Task: estimate the r²SCAN shifted to the HSE06 gap result for AsCdHSr [P6$_3$mc].
Answer: refractive index in the long-wavelength limit 2.76, ion-clamped dielectric constant 7.61, RI at 589 nm 3.19, zero-frequency electronic birefringence Δn(0) 0.260, birefringence at 589 nm 0.513 and direct absorption edge (α = 1 μm⁻¹) 1.85 eV

Q: What does r²SCAN+rVV10 give for AsPTe$_2$Y$_4$ [P2/m]?
A: The average Bader volume of Y is 16.1 Å³, the average Bader volume of As is 33.6 Å³, the average Bader volume of P is 32.0 Å³ and the average Bader volume of Te is 39.6 Å³.